{"compound": "PbSi7C4", "space_group": "P3m1, no. 156", "method": "DFT (LDA)", "density of states within about 0.4 eV of the Fermi energy [states/eV per atom]": 0.185}